Simulation summary

[r²SCAN+rVV10] wurtzite CdS [P63mc], (11-20) surface, ending in CdS over CdS: outer atoms move out from slab middle (Cd) = -0.45 Å, outer atoms move out from slab middle (S) = 0.15 Å
[DFT-r2SCAN] YVO4 [Cmcm, no. 63], (010) slab, top layer half a layer of Y, then 2 O: outer atoms move out from slab middle (Y) = -0.98 Å
[DFT-r2SCAN] Zr4BN2 [Cmcm, no. 63], (130) slab, top layer ZrB, then 2 Zr: outer atoms move out from slab middle (B) = -0.12 Å, outer atoms move out from slab middle (Zr) = -0.09 Å
[DFT-r2SCAN] Ba2MgIn7 [P-4m2, no. 115], (112) slab, top layer 2 In, then Ba2MgIn3: outer atoms move out from slab middle (In) = -0.16 Å
[DFT-r2SCAN] CaAl4O7 [C2/c, no. 15], (110) slab, top layer O, then Al: outer atoms move out from slab middle (O) = 0.03 Å
[r²SCAN+rVV10] C16H15CdClN2O2S [P-1, no. 2], (010) slab, top layer H, then H (out of CH), C (out of CH), H, 3 H, H and 3 C: outer atoms move out from slab middle (H) = -0.08 Å
[DFT-r2SCAN] Sb2O(SO4)2 [P41212], (001) surface, ending in O over SbO: outer atoms move out from slab middle (O) = -0.03 Å
[DFT-r2SCAN] HP2-SiS2, (10-1) slab, top layer Si, then 4 S: outer atoms move out from slab middle (Si) = -0.74 Å
[r²SCAN+rVV10] rock-salt EuS, (100) slab, top layer EuS, then EuS: outer atoms move out from slab middle (Eu) = -0.07 Å, outer atoms move out from slab middle (S) = 0.02 Å
[r²SCAN+rVV10] GeTe2 [C2/c], (110) surface, ending in Te over Te and 2 Ge: outer atoms move out from slab middle (Te) = -0.04 Å
[DFT-r2SCAN] Na2CuP2O7 [C2/c, no. 15], (001) slab, top layer half a layer of CuO2, then O: outer atoms move out from slab middle (Cu) = -1.62 Å
[DFT-r2SCAN] Au2Al [Pnma], (210) surface, ending in Au4Al2 over Au2Al: outer atoms move out from slab middle (Al) = -0.01 Å